formula & space group & case & functional & remark & E$_{form}$ [eV per atom] & experiment \\
\hline
W2CSi & R-3m & - & DFT-r2SCAN & - & 0.15 & - \\
SrWO$_2$Se & No. 123 & - & DFT (LDA) & - & -1.90 & - \\
silicon carbide (SiC) & No. 194 & - & PET-OMat-S+D3(BJ) (machine-learned potential) & - & 0.31 & SiC (phase not stated): formation enthalpy = -65.3 kJ/mol (298 K, marked uncertain) \\
Ge$_2$BiGaTe$_5$ & No. 156 & - & r2SCAN+rVV10 & - & -0.13 & - \\
Ba2BiTaO6 & P4/mmm & - & DFT-PBEsol & - & -2.49 & - \\
WRuIrCo & No. 47 & - & MACE-MPA-0 (machine-learned potential) & - & -0.13 & - \\
palladium monogermanide (PdGe) & No. 51 & - & PET-OMat-S (machine-learned potential) & doubtful: it relaxed to a cell whose proportions differ from the given one's by over 8% & -0.17 & - \\
Ba4ZrO6 & R-3c & - & DFT-r2SCAN & doubtful: it includes the strain energy of another functional's geometry & -3.15 & - \\
Sr$_3$IrCrO$_6$ & No. 167 & - & PBE+U & - & -2.50 & - \\
YSc$_2$Ga$_2$N$_5$ & No. 160 & - & MACE-MPA-0 (machine-learned potential) & - & -1.09 & - \\
In$_2$GaP$_3$ & No. 156 & - & DFT-PBEsol & - & -0.24 & - \\
Sc$_2$AlN$_3$ & No. 12 & ordered C2/m structure with 44% unlike-atom pairs & RPBE & doubtful: it includes the strain energy of another functional's geometry & -1.65 & - \\
Mn$_3$NiP$_4$O$_{16}$ & No. 6 & - & PBE+U & - & -2.33 & - \\
In$_4$NP$_2$As & No. 160 & - & DFT-PBE & - & -0.02 & - \\
Sn$_3$SeTe$_2$ & No. 164 & - & PET-OMAD-S (machine-learned potential) & - & -0.34 & - \\
Mo$_2$Cr & No. 164 & - & DFT-r2SCAN & doubtful: it includes the strain energy of another functional's geometry & 0.55 & - \\
ZrTi2VSi4 & Pmm2 & - & PET-MAD-S 1.6 (machine-learned potential) & - & -0.46 & - \\
Co3GaN & Pm-3m & - & WC & - & -0.21 & - \\
alpha-quartz germanium oxide & - & - & PBE+D3(BJ) & doubtful: it includes the strain energy of another functional's geometry & -1.63 & formation enthalpy = -551 kJ/mol, or -1.904 eV/atom (hexagonal, 298 K) \\
AuAgO8Br2 & R3m & - & r2SCAN+D3(BJ) & doubtful: it includes the strain energy of another functional's geometry & 0.47 & - \\
Pb$_3$ZrTi$_2$O$_9$ & No. 6 & - & MACE-MPA-0 (machine-learned potential) & - & -2.50 & - \\
MnCoPtPd & Pmm2 & - & PET-OMat-S (machine-learned potential) & - & -0.15 & - \\
CdHgTe$_2$ & No. 156 & - & DFT-PBEsol & - & -0.24 & - \\
Hf$_3$Ta$_5$N$_8$ & No. 25 & - & DFT-PBEsol & - & -1.47 & - \\
AgInSn & Amm2 & - & DFT-r2SCAN & - & 0.06 & - \\
ZnHfO3 & Cm & - & RPBE & doubtful: it includes the strain energy of another functional's geometry & -2.38 & - \\
TiNbO$_4$ & No. 31 & - & SCAN & doubtful: it includes the strain energy of another functional's geometry & -3.12 & - \\
cesium hexafluorogermanate (Cs$_2$GeF$_6$) & No. 225 & - & LAK & doubtful: it includes the strain energy of another functional's geometry & -3.08 & - \\
WSSe & P-3m1 & - & SCAN & doubtful: it includes the strain energy of another functional's geometry & -0.67 & - \\
Zr$_2$Fe$_3$Ni & No. 194 & - & DFT-PBE & - & -0.30 & - \\
TaWS$_2$Se$_2$ & No. 187 & - & PBE+D3(BJ) & - & -0.87 & - \\
GeSiCSn & R3m & - & SevenNet-0 (machine-learned potential) & doubtful: it includes the strain energy of another functional's geometry & 0.35 & - \\